First-principles data

In$_{2}$S$_{3}$ [R$\bar{3}$m, No. 166]
functional: PBE+D3(BJ)
theoretical direct gap E$_{g}$,dir: 0.974 eV
measured: In2S3 (β, I41/amd): smallest direct gap 2.03 eV (300 K, optical)

B2 NiAl, -1% biaxial strain parallel to (110)
functional: PBEsol
theoretical energy band gap: 0.0 eV
measured: unstrained NiAl (CsCl structure, Pm-3m): band gap 0 eV (metallic, no gap)

NiAgAl2 [R-3m]
functional: WC
volume per atom: 14 Å^3/atom

WSe$_{2}$ [Pa$\bar{3}$, No. 205]
functional: r²SCAN
remark: doubtful: it includes the strain energy of another functional's geometry
energy difference ΔE with respect to the trigonal prismatic 2H phase: 688.9 meV/atom

CoNiSi$_{4}$ [R$\bar{3}$m, No. 166], +3% uniaxial deformation along [0001]
functional: PW91
D(E) averaged from about 0.2 eV below to about 0.2 eV above E$_{F}$: 0.188 states/eV per atom
strain energy per atom: 7.680 meV/atom
uniaxial stress σ (positive in tension): 5.820 GPa

V$_{3}$Fe$_{3}$Co$_{2}$ [P$\bar{4}$m2, No. 115]
functional: PET-OMat-S (machine-learned potential)
second-order elastic constant C$_{44}$: 98.23 GPa
ν (Hill average): 0.318
longitudinal wave velocity of the polycrystalline aggregate: 6.248 km s⁻¹
transverse wave speed c$_{T}$ in a polycrystalline solid: 3.230 km s⁻¹
Debye temperature Θ$_{D}$ from the average sound velocity: 472.4 K

zincblende ZnS, +1% biaxial strain parallel to (111)
functional: PBEsol
lattice parameter a: 5.379 Å
ρ$_{calc}$: 4.158 g/cm3
average distance from each atom to its closest neighbor: 2.322 Å
smallest first-neighbour distance of zinc: 2.322 Å
distance from Zn to its farthest first-shell neighbor: 2.332 Å
strain component in the direction normal to (111): -0.596 %
measured: unstrained ZnS (cubic, F-43m): a = 5.41 Å (300 K); unstrained ZnS (β, F-43m): density 4.09 g/cm³ (300 K)

fluorite TiO2 [Fm-3m]
functional: PBE
remark: doubtful
second-order elastic constant C$_{11}$: 590.6 GPa